DFT results

Crystal & Space group & System & Functional & Remark & Result \\
\hline
AgNiSn$_2$(10$\bar{1}$0) surface & P$\bar{3}$m1 & d$_{slab}$ = 7.2 Å & LDA & doubtful: the k-mesh, or the interpolation on it, may be too coarse & N(E) within ~0.2 eV of E$_F$ 0.615 states/eV per atom \\
Be$_3$La$_2$As$_4$ & P$\bar{6}$m2 & - & PBE & - & density 4.560 g cm⁻³; average nearest-neighbor distance 2.391 Å; a-axis lattice constant 7.696 Å; length of lattice vector c 4.292 Å; mean interatomic distance between arsenic and its 2 nearest neighbouring atoms 2.235 Å \\